Calculated properties

When PbSSe$_{3}$V (P3m1) (fixed VSnSSe$_{3}$ cell) is calculated with LDA, the theoretical band gap is 0.00 eV. We ran HSE06 on TiSi2O6 (C222) (on the lattice of SnSi2O6) and found that its theoretical band gap is 5.75 eV.